Calculated properties

Within HSE06 hybrid DFT, a Sn–vacancy defect pair (Sn(Ga)–V(N)) in hexagonal GaN (charge +1, spin 1/2, about C1 symmetry, nucleus: N with 3 Ga at 1.95 Å and 1 Sn at 2.10 Å, 5.05 Å from the atom with the most spin) is found to have a ¹⁴N isotropic hyperfine coupling constant of 24.1 MHz, an axial part b of the ¹⁴N hyperfine interaction (A∥ = a_iso + 2b) of 2.25 MHz, a C_Q(¹⁴N) of 0.68 MHz, a nuclear quadrupole coupling asymmetry η of 0.49, a net unpaired spin inside the atomic Voronoi polyhedron of 0.049 electrons and a PAW-sphere s spin population of the atom of 0.008 electrons.
Sc on Al's site next to interstitial N in wurtzite AlN (P63mc) (charge +2, spin 1/2, about Cs symmetry, nucleus: N with 4 Al at 1.83 to 1.91 Å, 2.91 Å from the atom with the most spin, mean of 2 alike) was studied in DD-PBE0 on HSE06 geometries, where its ¹⁴N isotropic hyperfine coupling constant equals 2.11 MHz, its axial part b of the ¹⁴N hyperfine interaction (A∥ = a_iso + 2b) equals 0.67 MHz, its C_Q(¹⁴N) equals 0.29 MHz and its net unpaired spin inside the atomic Voronoi polyhedron equals 0.010 electrons.
A Be–C defect pair (Be(B)–C(B)) in h-BN (at the measured lattice, charge -1, spin 1/2, about Cs symmetry, nucleus: N with 1 C at 1.40 Å and 2 B at 1.44 to 1.46 Å, 1.4 Å from the atom with the most spin) was studied in DD-PBE0 on HSE06 geometries, where its ¹⁴N isotropic hyperfine coupling constant equals -7.34 MHz, its axial part b of the ¹⁴N hyperfine interaction (A∥ = a_iso + 2b) equals 0.63 MHz, its C_Q(¹⁴N) equals 1.95 MHz and its net unpaired spin inside the atomic Voronoi polyhedron equals 0.017 electrons.